Calculated properties

## Cu2Al2Se3S (C2), (110) face, terminated by Cu over Se, from the bulk band edges
r²SCAN results
electron affinity: 3.5 eV

## Cu2Ga2TeSe3 (C2), (110) face, terminated by Cu over Se, from the bulk band edges
HSE results
electron affinity: 4.3 eV

## CuSb2F12 (P-1), (010) face, terminated by a half layer of Cu over 6 F, from the bulk band edges
HSE results
electron affinity: 6.6 eV

## AgScSe2 (P-3m1), (10-10) face, terminated by Se over AgSc, from the bulk band edges
HSE results
electron affinity: 4.3 eV

## monoclinic Sr2MnMoO6, (001) face, terminated by 2 O over MnMo, from the bulk band edges
r2SCAN+U results
electron affinity: 3.8 eV

## CsYP2O7 (P2_1/c), (110) face, terminated by O over CsO and Cs, from the bulk band edges
HSE results
electron affinity: 0.5 eV

## Sr4AlNbO8 (P2_1/c), (100) face, terminated by Sr over O, from the bulk band edges
HSE results
electron affinity: -0.5 eV

## Gd4GeO8 (Pnma), (010) face, terminated by a half layer of O over a half layer of Gd, a half layer of Gd, a half layer of O and O, from the bulk band edges
HSE results
electron affinity: 0.6 eV

## AgNbO(SeO3)2 (Cmcm), (310) face, terminated by OSe (out of O2Se) over 2 O, a half layer of Ag, Se, 2 O, O (out of O2Se) and Nb2O2, from the bulk band edges
r2SCAN+rVV10 results
electron affinity: 3.7 eV

## Sr2Fe3O3Se2 (Pbam), (110) face, terminated by Fe over O, from the bulk band edges
HSE results
electron affinity: 2.2 eV

## SrAg2SnSe2S2 (C2), (20-1) face, terminated by a half layer of Sr over S, from the bulk band edges
HSE results
electron affinity: 2.9 eV

## GaRuO4 (P2_1/c), (11-1) face, terminated by O over GaRuO2, from the bulk band edges
r²SCAN results
electron affinity: 6.4 eV

## Ag2AlBO4 (I-4), (123) face, terminated by O over Ag (out of AgO) and Ag, from the bulk band edges
r²SCAN results
electron affinity: 3.9 eV

## gamma-B, (001) face, terminated by B over B and 3 B, from the bulk band edges
HSE results
electron affinity: 3.0 eV

## cubic RbMnCl3, (210) face, terminated by a half layer of RbCl over MnCl2, from the bulk band edges
r2SCAN+U results
electron affinity: 2.5 eV

## Dy2Co(SO4)2(TeO3)2 (P-1), (001) surface, ending in Dy over O, from the bulk band edges
HSE results
remark: 4f levels left out
electron affinity: 2.8 eV

## La5MnOs3O16 (P-1), (010) surface, ending in 2 O over 2 O and OsO, from the bulk band edges
r2SCAN+U results
electron affinity: 4.9 eV

## CsCu3S2 (P-3m1), (0001) face, terminated by a half layer of Cs over S, from the bulk band edges
r2SCAN+rVV10 results
electron affinity: 1.1 eV

## SrTiO3 (Imma), (121) face, terminated by O over SrTiO, from the bulk band edges
HSE results
electron affinity: 3.8 eV
experimental value: SrTiO3 (Pm-3m): electron affinity = 3.9 eV

## ZnHfN2 (I41/amd), (101) surface, ending in ZnN over HfN, from the bulk band edges
HSE results
electron affinity: 3.0 eV

## 2H delafossite YCuO2, (10-10) face, terminated by CuO2 over 2 Y, from the bulk band edges
HSE results
electron affinity: 1.8 eV

## Al5C3N (P63mc), (10-10) surface, ending in Al3CN over Al4C4, from the bulk band edges
r²SCAN results
electron affinity: 3.0 eV

## Tl2Hg3S4 (C2/c), (001) surface, ending in Tl over S, from the bulk band edges
r2SCAN+rVV10 results
electron affinity: 3.5 eV

## K3AsS4 (Pnma), (001) face, terminated by a half layer of S over 2 K, KS, 2 S, As, As, 2 S, KS, 2 K and 2 S, from the bulk band edges
r2SCAN+rVV10 results
electron affinity: 2.2 eV